Computed values

interstitial O at the asymmetric 61.9° grain boundary (1 -5 5)/(-7 -1 1) (Σ17) in bcc Mo, site ranked 1 of 60 from the most stable by a learned potential, 0.71 solute atoms per nm² / LAK + Landauer transport (remark: the same calculation in r2SCAN missed its lab check on pure metals' clean boundaries; the solute changed the boundary's structure) / RA_doped − RA_clean: 0.085 fΩ m² / specific resistance: 1.11 fΩ m² / mean electron reflection probability for incidence from the (1 -5 5) grain: 55.1 % / mean electron reflection probability for incidence from the (-7 -1 1) grain: 57.7 % / Landauer G/A: 0.5080 ×10¹⁵ S/m²
F solute at the Cu Σ5(210)[001] STGB (fcc), substituting for Cu, 1.17 solute atoms per nm² / LAK + Landauer transport (remark: the same calculation in r2SCAN missed its lab check on pure metals' clean boundaries; may not be converged) / RA_doped − RA_clean: 0.114 fΩ m² / specific resistance: 0.260 fΩ m² / mean probability of electron backscattering at the interface: 23.1 % / Landauer G/A: 0.8880 ×10¹⁵ S/m²